1. isolated Sb atom in bulk Ag subjected to −1.5 GPa at 370 °C: DFT (PBEsol) (remark: positive pressure is hydrostatic tension) solute relaxation volume 6.74 Å³, ν0 2.10 THz